First-principles data

r2SCAN+rVV10 gives the reaction O-H* + Si2Cl6 → O-Si(SiCl3)Cl2* + HCl (first ligand exchange; SiCl3 = trichlorosilyl) on hydroxylated α-Al2O3(0001), with 5.1 terminal OH and 5.1 bridging OH per nm² (1.37 nm² cell) a d(Si–O) of the new bond in the product of 1.58 Å. r2SCAN+rVV10 predicts that the reaction O-H* + Si2Cl6 → O-Si(SiCl3)Cl2* + HCl (first ligand exchange; SiCl3 = trichlorosilyl) on Ge(100)-(2×1) with one OH and one H per dimer, all OH on the same side of the dimer row (in-plane supercell area 1.28 nm²) has a d(Si-O) of the new bond, product of 1.59 Å. r2SCAN+rVV10 gives the etch step (*N)(*O)2SiF + H2O(g) → (*N)(*O)SiF(OH) + *OH (H2O breaking the Si-O back bond) on amorphous Si2N2O with NH2, OH and NH surface densities of 1.7, 3.4 and 3.4 nm⁻², respectively (Si site, starting neighbours F 1.59 Å, O 1.62 Å, O 1.62 Å, N 1.70 Å, the 1.62 Å bond breaks, 1.18 nm² surface cell) (remark: its edge-sharing tetrahedra may be unusually reactive; one patch of a glass that a learned potential made; one site of one small amorphous model; the surface is metastable, as it has a lower form) a d(Si–O) of the new bond in the product of 1.62 Å and a d(O–H) of the new bond in the product of 0.97 Å.